With TASK, we obtain for O_i at the a-SiO2/a-InGaZnO4 interface (model no. 2) (in amorphous InGaZnO4, 1.1 Å from interface 2, coordinated by 2 In and 1 Zn in charge state +2 and by 2 In and 1 Zn in charge state -2) (remark: one site in one model; shallow levels aren't counted; the defect moves or rebonds away from this site) a most stable defect charge state with the Fermi energy at the amorphous InGaZnO4 valence-band edge of 1 e and a q at E_F = E_CBM of amorphous InGaZnO4 of -2 e. With HSE06, we obtain for missing O atom near the interface of amorphous Al2O3 with amorphous InGaZnO4 (at a depth of 2.5 Å in amorphous InGaZnO4 from interface 2, with 1 Ga, 2 In and 1 Zn nearest neighbors) (remark: one site in one model; shallow levels aren't counted; a nearby site is lower; a lower state of another sort isn't counted; a lower structure may be missing) a most stable defect charge state with the Fermi energy at the amorphous InGaZnO4 valence-band edge of 2 e and a q at E_F = E_CBM of amorphous InGaZnO4 of 0.00 e.